First-principles data

At the r2SCAN+rVV10 level, a free-standing (210) film of 8 cation layers cut from antipolar orthorhombic (Pbca) HfO2 (indexed on a 10.0 × 5.2 × 5.0 Å cell, with 3 H2O taken up on each face per 73 Å² cell) (remark: not checked against measurements; sensitive to the arrangement of H) shows a magnitude of the vacuum potential step across the slab of 0.01 eV and an IP − IP_bare (each from the bulk valence band edge and averaged over both faces) of 0.37 eV.
At the PBEsol on r2SCAN+rVV10 geometries level, a T-phase (P42/nmc) Hf$_{0.5}$Zr$_{0.5}$O$_{2}$ (101) film with 2 layers of metal ions and vacuum on both sides (Miller indices referred to a 3.6 × 3.6 × 5.2 Å cell, alternating Hf and Zr planes, 4 O each replaced by 2 F per surface per 45 Å² cell) (remark: not checked against measurements; the film left that phase as it relaxed, and what it became depends on the search) shows a magnitude of the vacuum potential step across the slab of 0.04 eV.